Q: What does r2SCAN give for CuSiAsS in R3m (remark: without LO-TO splitting)?
A: The top optical phonon is 561 cm⁻¹.

Q: What does HSE06 give for Zr2Ti3Ir in R-3m, No. 166 (remark: without LO-TO splitting)?
A: The top optical phonon is 336 cm⁻¹.

Q: What does PET-OMat-S (machine-learned potential) give for Zr3PtNi2Zn3 in P-62m, No. 189 (remark: without LO-TO splitting)?
A: The top optical phonon is 236 cm⁻¹.

Task: estimate the r2SCAN result for AlBN2 in R3m, No. 160 (at 5 GPa) (remark: without LO-TO splitting).
Answer: top optical phonon 1183 cm⁻¹